First-principles data

At the r2SCAN+rVV10 level, the short-circuited Mo(110)/Pca2_1-Hf₀.₅Zr₀.₅O₂(001)/Mo(110) heterostructure (8 cation planes thick, ordered alloy, at +1% biaxial strain, bcc Mo strained to fit the film, abrupt single-domain model, polarization counted from cubic fluorite, planes counted from the interface that the polarization points away from) (remark: not checked against measurements) shows a local density of states at the Fermi energy in cation plane 7 of 0.012 per eV per cation and a local density of states at the Fermi energy in cation plane 8 of 0.17 per eV per cation.

At the r2SCAN+rVV10 level, a ferroelectric o-phase (Pca21) Hf₀.₅Zr₀.₅O₂ (001) layer between two grounded Ti-terminated TiN (111) contacts (8 cation planes thick, ordered alloy, at -1% biaxial strain, rock-salt TiN strained to fit the film, abrupt single-domain model, polarization counted from cubic fluorite, planes counted from the interface that the polarization points away from) (remark: not checked against measurements) shows a local density of states at the Fermi energy in cation plane 7 of 0.024 per eV per cation and a local density of states at the Fermi energy in cation plane 8 of 0.26 per eV per cation.